We ran r²SCAN on the Ga vacancy at the perfect basal screw dislocation in GaN (P6₃mc, No. 186) (Burgers vector 1/3⟨11-20⟩, line along ⟨11-20⟩, core structure: shuffle set, in the middle of a six-membered ring, one defect per 12.7 Å of line) and found that its distance of its best site from the core's centre (charge 0) is 1.7 Å.